Calculated properties

With PBEsol+SOC, we obtain for CoPt2 [#71] an electronic DOS in a window of about ±0.2 eV centered on the Fermi energy of 1.083 states/eV per atom, a largest local magnetic moment (spin contribution) of 1.907 Bohr magnetons and a largest orbital moment magnitude on any atom of 0.053 Bohr magnetons.

With PBEsol, we obtain for Ag7Cu [Fm-3m] an electronic DOS in a window of about ±0.2 eV centered on the Fermi energy of 0.287 states/eV per atom, an arithmetic mean of the Voigt and Reuss shear moduli of 41.45 GPa, an aggregate Young's modulus Y (VRH) of 111.8 GPa, an elastic modulus C11 of 152.3 GPa, an elastic modulus C12 of 107.7 GPa and an elastic modulus C44 of 62.73 GPa.

Calculations on Sc2GaAl3 [Pmm2] with r2SCAN+SOC yield an electronic DOS in a window of about ±0.2 eV centered on the Fermi energy of 0.357 states/eV per atom.

With LDA, we obtain for VW2B2 [#127] an electronic DOS in a window of about ±0.2 eV centered on the Fermi energy of 0.484 states/eV per atom.